Computed values

According to r2SCAN+rVV10, the etch step *Al + *OH + HBr(g) → *Al-Br + H2O(g) (HBr turning OH into H2O) on hydroxylated α-Al2O3(0001), with 5.1 terminal OH and 5.1 bridging OH per nm² (1.37 nm² cell) (remark: other bonds change too; the saddle covers only a later part of the step; charges from the smooth valence density) has a QTAIM charge of the reacting Al atom in the transition state of 2.48 e, a QTAIM charge of the reacting O atom in the transition state of -1.43 e, a QTAIM charge of the reacting Br atom in the transition state of -0.70 e and a QTAIM charge of the reacting H atom in the transition state of 0.69 e.